formula	symmetry	system	theory	work function φ [eV]
(10$\bar{1}$0) MnPdS$_2$ surface	R$\bar{3}$m, rhombohedral	3.6 Å thick film	vdW-DF-C09	5.1